Calculated properties

Within DFT (r2SCAN), CaPrPd6 (P4/mmm) (remark: 4f levels left out) is found to have a calculated energy band gap of 0.00 eV.

Within DFT (r2SCAN), Sc2NF (P6_3/mmc) is found to have a calculated energy band gap of 0.00 eV.